* Bi3SbTe6 in R-3m, interstitial Zn, an ordered alloy: HSE06 (remark: a lower state may be missing; spin-orbit coupling matters here, and is left out; this method missed its lab check) (2+/0) defect level above the top of the valence band 0.52 eV, (2+/0) defect level below the bottom of the conduction band 0.20 eV
* MoSi2N4 (monolayer, freestanding) with C in place of one inner N atom: HSE06 (remark: a shallow level, mostly set by the cell's size; depends on the cell's size; such values missed their lab check) acceptor ionization energy (0/-) 0.50 eV, (0/-) defect level below the bottom of the conduction band 1.78 eV, ε(0/-1) − E_vac -5.29 eV
* Au adatom on a freestanding BiOCl monolayer: r²SCAN+rVV10 (remark: the same atoms are lower as another defect; such values missed their lab check) (+/-) defect level above the top of the valence band 2.72 eV, (+/-) defect level below the bottom of the conduction band 0.48 eV, ε(+1/-1) − E_vac -4.99 eV
* cubic ordered Mg0.25Zn0.75Se in No. 215, interstitial silver, alloy with ordered site occupancies: DD-RSH-CAM + a hydrogenic model with r²SCAN's band mass (remark: a lower state may be missing; less sure for a partly filled d or f shell; this method missed its lab check) (+/0) defect level above the top of the valence band 3.34 eV, donor ionization energy (+/0) 0.03 eV
* self-trapped holes (a peroxide at charge +2) in amorphous In-Ga-Zn oxide (In:Ga:Zn = 1:4:1), mean of sites at the valence band edge: r2SCAN (remark: a learned potential made the glass; not checked against measurements, and a related check on crystals missed) (2+/0) defect level above the top of the valence band -0.03 eV
* cubic SrTiO3, substitutional indium on the titanium site: r²SCAN with HSE06 band edges (remark: the host's gap is unsure; the carriers probably lie mostly on the host's atoms; set by a bond between the host's own atoms, which hardly bind the guest; this method missed its lab check) (+/-) defect level above the top of the valence band 0.40 eV, (+/-) defect level below the bottom of the conduction band 2.94 eV
* ScAl7N8 in Cm, Nb on Sc's site, an ordered alloy: HSE06 (remark: less sure for a partly filled d or f shell; the host's gap may be too narrow) (2+/+) defect level above the top of the valence band 3.04 eV, (2+/+) defect level below the bottom of the conduction band 2.30 eV, (+/0) defect level above the top of the valence band 3.79 eV, donor ionization energy (+/0) 1.55 eV, acceptor ionization energy (0/-) 5.14 eV, (0/-) defect level below the bottom of the conduction band 0.21 eV
* monoclinic HfO2, substitutional tin on the hafnium site paired with substitutional lutetium on the hafnium site, lowest-energy configuration for each charge state: HSEsol (remark: not checked against measurements) acceptor ionization energy (0/-) 0.53 eV, pressure coefficient of the (0/-1) transition level relative to the valence band maximum 0 meV/GPa, pressure derivative of the (0/-1) level depth below the conduction-band minimum 11 meV/GPa
* orthorhombic Si2CN4 in No. 41, substitutional sulfur on the nitrogen site, lattice site of multiplicity 8 and Wyckoff letter b, bonded to 1 C, bond lengths averaging 1.21 Å: G₀W₀@r²SCAN + r²SCAN relaxation energies (remark: the carriers may be the host's own; a charge may not be stable; the host's gap may be too narrow; not converged with the cell's size; not checked against measurements) (-/2-) defect level above the top of the valence band 5.75 eV
* stibnite Sb2S3 in Pnma, interstitial As: HSE06 (remark: a lower state may be missing; this method missed its lab check) (3+/+) defect level above the top of the valence band 0.87 eV, (3+/+) defect level below the bottom of the conduction band 0.96 eV, (+/-) defect level above the top of the valence band 1.19 eV, (+/-) defect level below the bottom of the conduction band 0.65 eV, (-/3-) defect level above the top of the valence band 1.42 eV, (-/3-) defect level below the bottom of the conduction band 0.42 eV
* ordered Hf0.5Zr0.5O2 in No. 7, substitutional scandium on the hafnium site paired with substitutional carbon on the oxygen site, ordered alloy, ground-state structure in each charge state: r2SCAN (remark: the spin is unsure; its two charges lie on unlike sites or axes; not checked against measurements) (+/-) defect level above the top of the valence band 2.42 eV, pressure coefficient of the (+1/-1) transition level relative to the valence band maximum 11 meV/GPa, pressure derivative of the (+1/-1) level depth below the conduction-band minimum 2 meV/GPa
* cubic InP in No. 216, substitutional iridium on the indium site, lowest-energy configuration for each charge state: DD-r²SCAN (remark: the spin is unsure) (+/0) defect level above the top of the valence band 0.72 eV, pressure coefficient of the (+1/0) transition level relative to the valence band maximum -8 meV/GPa, pressure derivative of the (+1/0) level depth below the conduction-band minimum 96 meV/GPa
* 4H-SiC, antisite silicon on the carbon sublattice paired with substitutional scandium on the silicon site, lowest-energy configuration for each charge state: DD-r²SCAN (remark: its two charges lie on unlike sites or axes; not checked against measurements) (3+/+) defect level above the top of the valence band 1.07 eV, pressure coefficient of the (+3/+1) transition level relative to the valence band maximum 22 meV/GPa, pressure derivative of the (+3/+1) level depth below the conduction-band minimum -19 meV/GPa
* corundum-type Ga2O3, interstitial manganese: r²SCAN with HSE06 band edges (remark: a lower state may be missing; less sure for a partly filled d or f shell; the host's gap may be too narrow) (2+/+) defect level above the top of the valence band 4.27 eV, (2+/+) defect level below the bottom of the conduction band 0.37 eV
* diamond cubic Si, zinc at a substitutional site paired with arsenic at a substitutional site, total magnetic moment 1 μB for q = 0 and 0 μB for q = -1: HISS (remark: this method missed its lab check) acceptor ionization energy (0/-) 0.47 eV, (0/-) defect level below the bottom of the conduction band 0.95 eV
* m-ZrO2, substitutional iridium on the zirconium site, total magnetic moment 3 μB for q = +2 and 2 μB for q = +1: r2SCAN (remark: the spin is unsure; this method missed its lab check) (2+/+) defect level above the top of the valence band 0.64 eV, (2+/+) defect level below the bottom of the conduction band 3.51 eV
* zinc-blende ZnS in F-43m, Si on Zn's site: r²SCAN with HSE06 band edges (remark: the host's gap may be too narrow) (2+/0) defect level above the top of the valence band 2.32 eV, (2+/0) defect level below the bottom of the conduction band 1.05 eV
* InAl3As4 in P-43m, interstitial Si, an ordered alloy: G₀W₀@r²SCAN + r²SCAN relaxation energies (remark: a charge may not be stable; a lower state may be missing; not converged with the cell's size; not checked against measurements) (0/2-) defect level above the top of the valence band 2.06 eV
* corundum (Al2O3), oxygen vacancy paired with substitutional germanium on the aluminum site, total magnetic moment 1 μB for q = 0 and 0 μB for q = -1: HISS (remark: this method missed its lab check) acceptor ionization energy (0/-) 6.77 eV, (0/-) defect level below the bottom of the conduction band 2.68 eV
* hexagonal GaN, interstitial hydrogen paired with substitutional manganese on the gallium site, total magnetic moment 3 μB for q = +2 and 4 μB for q = +1: HSE06 (remark: the pair isn't bound at some charges) (2+/+) defect level above the top of the valence band 0.25 eV, (2+/+) defect level below the bottom of the conduction band 2.97 eV
* zincblende Si0.5Ge0.5 in No. 216, substitutional gold on the silicon site, atomically ordered alloy, net magnetization 1 μB/cell (q = 0), 0 μB/cell (q = -1): HSE06 (remark: the spin is unsure) acceptor ionization energy (0/-) 0.47 eV, (0/-) defect level below the bottom of the conduction band 0.62 eV
* tetragonal ordered AlSb0.5As0.5 in No. 115, substitutional fluorine on the antimony site, alloy with ordered site occupancies: r²SCAN+rVV10 with HSE06 band edges (remark: a charge may not be stable; spin-orbit coupling matters here, and is left out) (2+/0) defect level above the top of the valence band 0.19 eV, (2+/0) defect level below the bottom of the conduction band 1.14 eV
* orthorhombic Sb2Se3 in No. 62, substitutional palladium on the antimony site, Wyckoff position 4c, coordinated by 5 Se at an average distance of 2.84 Å: r²SCAN+rVV10 with HSE06 band edges (remark: less sure for a partly filled d or f shell) (+/0) defect level above the top of the valence band 0.32 eV, donor ionization energy (+/0) 1.09 eV, acceptor ionization energy (0/-) 0.70 eV, (0/-) defect level below the bottom of the conduction band 0.71 eV, (-/3-) defect level above the top of the valence band 1.05 eV, (-/3-) defect level below the bottom of the conduction band 0.36 eV
* argutite (GeO2), substitutional calcium on the germanium site: r²SCAN with HSE06 band edges + a polaron self-interaction correction (remark: the host's gap may be too narrow) (-/2-) defect level above the top of the valence band 1.35 eV, (-/2-) defect level below the bottom of the conduction band 2.40 eV